Formula  Space group  System  Theory  Remark  Result
baddeleyite (ZrO2)  -  Mo replacing Zr, charge -1, spin 3/2, about C1 symmetry, nucleus: O with 3 Zr at 2.13 to 2.26 Å and 1 Mo at 2.22 Å, 2.22 Å from the atom with the most spin  DD-PBE0 on HSE06 geometries  -  isotropic ¹⁷O HFCC -3.58 MHz; anisotropic ¹⁷O hyperfine coupling constant b (A∥ = a + 2b) 1.34 MHz; e²qQ/h for ¹⁷O -0.85 MHz; ∫(ρ↑ − ρ↓) dV over the atom's Voronoi cell 0.063 electrons
InAs(001)-β2(2×4), clean  -  reaction PH2C(CH3)3(g) → PHC(CH3)3* + H* (dissociative adsorption; PHC(CH3)3 goes to the In atom and H to the As atom) at a threefold atom at the trench's edge and the dimer atom that it bears (bare In and bare As), 2.96 nm² surface cell  r2SCAN+rVV10  not checked against measurements  ΔE_ads before reaction (negative if bound) -1.16 eV; energy of the product relative to the separated reactants -0.68 eV
alpha-Al2O3  R-3c  Ge on Al's site next to Mg on Al's site, in its lowest form at each charge  r²SCAN  the pair may not be bound; not checked against measurements  lowest eigenvalue of the elastic dipole tensor in charge state -2, with the Fermi level at the VBM (positive for lattice expansion) 10.2 eV; elastic dipole tensor, middle principal component, q = -2, E_F at VBM, positive if the defect expands the lattice 35.4 eV; maximum principal elastic dipole, charge -2, E_F − E_VBM = 0 (positive for expansion) 38.9 eV
slab model of the orthorhombic Pca21 ZrO2 (100) surface (free-standing, 6 cation layers)  -  polar axis along c, 1×2 supercell, clean surfaces, 2 In substituting for Zr in the outermost cation layer, 1 O vacancy, both per 51 Å² supercell  LDA on r2SCAN+rVV10 geometries  the same calculation in r2SCAN+rVV10 missed its lab check; the doped film is only metastable; the doped film is only metastable with the dopants in the middle; includes a rearrangement of a face with the dopants in the middle  In segregation energy relative to the film center, negative when favorable -0.694 eV per In
InP  F-43m  O on P's site at the In core of the 90° Shockley partial, Burgers vector 1/6⟨112⟩, line along ⟨110⟩, glide plane (111), core structure: glide set, with the double-period reconstruction, one defect per 16.7 Å of line  dielectric-dependent r2SCAN hybrid on r2SCAN geometries  the same calculation in r2SCAN missed its lab check in Si; includes the potential of a charged line, which depends on the cell  defect–dislocation binding energy for q = +1, positive for attraction 1.01 eV
gallium zinc oxide (amorphous, 1 Ga per 1 Zn)  -  Ga atom (bonded to 5 O at 1.86 to 1.99 Å), melt-quench model no. 8, without defects  r²SCAN  such values missed their lab check; a learned potential made the glass  C_Q (e²qQ/h) of ⁷¹Ga 11.0 MHz; η_Q 0.85
alpha-quartz SiO2  -  Hf–F complex (Hf_Si–F_i), total spin moment of 0 μB in the +1 charge state and 1 μB in the 0 charge state, with a metastable structure in the +1 charge state  HISS  the same atoms are lower as another defect; a lower electronic state was found; one vibration describes it poorly; such values missed their lab check  S (q = +1, from the q = 0 geometry) 60; effective vibrational quantum ħΩ at charge +1 along the generalized coordinate Q between charge states +1 and 0 39 meV; S (q = 0, from the q = +1 geometry) 190; effective vibrational quantum ħΩ at charge 0 along the generalized coordinate Q between charge states +1 and 0 26 meV; emission FWHM at 0 K for electron capture in charge state +1 1.21 eV
Rh_6/θ-TaN(0001):NH (1 ML, on the next N sites)  -  lowest-lying isomer found, unreacted with the support  r2SCAN+rVV10  this method missed its lab check; a lower flat form between the capping groups may have been missed; the intact adatom is only metastable; rests on an intact structure that is metastable against reacting with the surface; the program warned about an electronic state; the slab's magnetism may be an artefact; a cluster changed between flat and heaped in this method; an idealized termination; the flat form isn't level  average adatom–adatom binding energy per atom of the cluster, isolated-adatom reference (positive = attractive) 1.55 eV; ΔE for detaching one adatom to infinite separation on the surface 2.21 eV
amorphous In-Ga oxide (In:Ga = 1:1)  -  O atom (bonded to 2 In and 1 Ga; 2.46 Å from the defect) at an O vacancy with one H 3.3 Å away (charge -1; as H on metal; the missing O was bonded to 1 In and 2 Ga; the metals nearest to the vacant site are In at 1.5 Å, Ga at 1.7 Å, Ga at 2.7 Å, Ga at 3.5 Å and In at 3.7 Å)  LAK on r2SCAN geometries  such values missed their lab check; a learned potential made the glass; metals trap two of the electrons, and in HSE06 such forms are almost never as stable as charge +1  electric quadrupole coupling constant C_Q of the O-17 nucleus 4.03 MHz
indium gallium oxide (amorphous, 2 In per 1 Ga)  -  In atom (bonded to 6 O; 3.25 Å from the defect) at an O vacancy holding one H (charge -1; as H on metal; the missing O was bonded to 2 In and 1 Ga; nearest metals Ga at 1.8 Å, In at 2.0 Å, In at 2.4 Å, In at 3.4 Å and In at 3.5 Å)  LAK on r2SCAN geometries  such values missed their lab check, which had only other elements; a learned potential made the glass; it may ionize in a larger cell; metals trap two of the electrons, and in HSE06 such forms are almost never as stable as charge +1; includes a lasting rearrangement of the glass  nuclear quadrupole interaction constant C_Q(¹¹⁵In) 51 MHz
zinc-blende CdS  F-43m  interstitial K  r2SCAN with HSE06 band edges + a hydrogenic model with r2SCAN's band mass  a lower state may be missing  donor level (+/0) above E_v 2.08 eV; donor level (+/0) below E_c 0.03 eV
amorphous In-Ga-Zn oxide (In:Ga:Zn = 4:2:3)  -  In atom (bonded to 5 O; 4.00 Å from the defect) at an O vacancy (charge +2; the missing O was bonded to 1 In, 1 Ga and 1 Zn; nearest metals In at 2.3 Å, Zn at 2.7 Å, Zn at 2.7 Å, Ga at 3.2 Å and Ga at 3.4 Å)  r²SCAN  not checked against measurements; a learned potential made the glass; includes a lasting rearrangement of the glass; without the cell's charged background, about 0.2 eV higher per unit of positive charge; with the core hole its sign may differ  In 1s binding energy shift in the initial-state approximation, relative to the In mean in the pristine film -0.36 eV; initial-state In 1s core-level shift (CLS) from the same atom's binding energy in the pristine structure -0.11 eV